Simulation summary

[PBEsol] In3AlN2As2 (space group P3m1): ΔE_f = 0.1 eV atom⁻¹